Simulation summary

DFT (r2SCAN) gives MnAu3Al (space group Cmcm) a magnetization M of 0.0 μB/atom. r²SCAN+U predicts that TlU3O9 (space group Cmmm) has a magnetization M of 0.0 μB/atom. DFT (r2SCAN) predicts that NaLiCuF4 (space group Imma) has a magnetization M of 0.0 μB/atom. r²SCAN+rVV10 predicts that C5H7ClN2NiO4 (space group Pna21) has a magnetization M of 0.1 μB/atom. DFT (r2SCAN) gives LiCeAc2S5 (space group Cmc21) a magnetization M of 0.0 μB/atom. DFT (r2SCAN) predicts that Nb3S4 (space group C2/m) has a magnetization M of 0.0 μB/atom. DFT (r2SCAN) gives CuMgF5 (space group P21/c) a magnetization M of 0.0 μB/atom. DFT (r2SCAN) gives ZrCrSi (space group I4/mmm) a magnetization M of 0.0 μB/atom. DFT (r2SCAN) gives Ba3Sr4In (space group P4/mmm) a magnetization M of 0.0 μB/atom. DFT (r2SCAN) predicts that Gd3Tl5 (space group Cmcm) has a magnetization M of 0.0 μB/atom. DFT (r2SCAN) predicts that NbNiRhGa (space group I-4m2) has a magnetization M of 0.3 μB/atom. DFT (r2SCAN) gives Ag3CuPd3O8 (space group C2/m) a magnetization M of 0.1 μB/atom. r²SCAN+rVV10 predicts that Rb2KPa3S8 (space group R3m) has a magnetization M of 0.1 μB/atom. DFT (r2SCAN) predicts that Ag3OF2 (space group Pnma) has a magnetization M of 0.0 μB/atom. DFT (r2SCAN) predicts that La2Rh4BiSb3 (space group P-4m2) has a magnetization M of 0.1 μB/atom. DFT (r2SCAN) predicts that Sr2Co2CP2 (space group C2/m) has a magnetization M of 0.0 μB/atom. DFT (r2SCAN) gives Y2Ta2GeSi (space group P4mm) a magnetization M of 0.2 μB/atom. r²SCAN+U+rVV10 predicts that KMnSnCl5 (space group C2/c) has a magnetization M of 0.0 μB/atom. DFT (r2SCAN) gives TiV2S4 (space group C2/m) a magnetization M of 0.0 μB/atom. DFT (r2SCAN) gives Gd3Mg3CuIn2 (space group P-62m) a magnetization M of 0.0 μB/atom. r²SCAN+rVV10 predicts that Gd2AsBr2 (space group P-3m1) has a magnetization M of 0.0 μB/atom. DFT (r2SCAN) predicts that Fe3Rh2Ir6 (space group P-1) has a magnetization M of 0.0 μB/atom. r²SCAN+rVV10 predicts that C14H26Cl8Cu2N4O2 (space group P-1) has a magnetization M of 0.0 μB/atom. DFT (r2SCAN) gives BiAmO2Cl2 (space group P4mm) a magnetization M of 1.0 μB/atom.